Computed values

NaYb(CO3)F2 (Pnma)
functional: HSE06
theoretical minimum vertical gap between the valence and conduction bands: 4.22 eV

La3U2O10 (P1, #1)
functional: r2SCAN+U
theoretical minimum vertical gap between the valence and conduction bands: 1.13 eV
theoretical Eg^SOC: 0.80 eV

HgPd4F12 (I4/mmm)
functional: HSE06
theoretical minimum vertical gap between the valence and conduction bands: 0.40 eV

LiAgH2F8 (P-1, #2)
functional: HSE06
theoretical minimum vertical gap between the valence and conduction bands: 3.48 eV
theoretical Eg^SOC: 3.47 eV

LaNiPoO6 (C2, #5)
functional: HSE06
theoretical minimum vertical gap between the valence and conduction bands: 2.66 eV
theoretical Eg^SOC: 2.55 eV

CeZrGe2O8 (I-4m2, #119)
functional: HSE06
theoretical minimum vertical gap between the valence and conduction bands: 3.79 eV
theoretical Eg^SOC: 3.62 eV
theoretical smallest direct gap including spin–orbit coupling (SOC): 3.66 eV

Lu2Ta2O7Cl2 (C2/m, #12)
functional: HSE06
theoretical minimum vertical gap between the valence and conduction bands: 4.64 eV
theoretical Eg^SOC: 4.51 eV
theoretical smallest direct gap including spin–orbit coupling (SOC): 4.60 eV

RbUMoO6 (Imma, #74)
functional: HSE06
theoretical minimum vertical gap between the valence and conduction bands: 0.43 eV

Rb2KHgF6 (P-1, #2)
functional: HSE06
theoretical minimum vertical gap between the valence and conduction bands: 1.68 eV
theoretical Eg^SOC: 1.65 eV

C10H4Fe2O7S (P-1, #2)
functional: HSE06
theoretical minimum vertical gap between the valence and conduction bands: 3.67 eV
theoretical Eg^SOC: 3.67 eV

NaFe3(PO4)3 (C2/c, #15)
functional: HSE06
theoretical minimum vertical gap between the valence and conduction bands: 1.23 eV

Na2CePuTe4 (P2/m, #10)
functional: HSE06
theoretical minimum vertical gap between the valence and conduction bands: 1.77 eV

KV6O11 (P21)
functional: r2SCAN+U
theoretical minimum vertical gap between the valence and conduction bands: 0.50 eV

NaNiUS3 (Cmcm, #63)
functional: HSE06
theoretical minimum vertical gap between the valence and conduction bands: 1.54 eV

CsTmP4O12·6H2O (C2/c, #15)
functional: r2SCAN
remark: 4f levels left out
theoretical minimum vertical gap between the valence and conduction bands: 6.31 eV

C10H8N2O8 (P21/c, #14)
functional: HSE06
theoretical minimum vertical gap between the valence and conduction bands: 3.03 eV
theoretical Eg^SOC: 2.99 eV